Calculated properties

Crystal, Symmetry, Case, Theory, ⁶⁷Zn quadrupolar coupling constant CQ [MHz], η_EFG, Spin-up minus spin-down electron count in the atom's Voronoi cell [electrons], s-orbital spin population in the atom's PAW sphere [electrons], Site-projected net spin of p character (PAW sphere) [electrons], Atomic d spin population ρd (PAW sphere) [electrons]
wurtzite ZnO, P63mc, "Ag on Zn's site next to Al on Zn's site, charge +1, spin 1/2, about C1 symmetry, nucleus: Zn with 4 O at 1.96 to 1.99 Å, 3.36 Å from the atom with the most spin", hybrid DFT (HSE06), 7.90, 0.35, 0.003, -0.002, -0.001, 0.006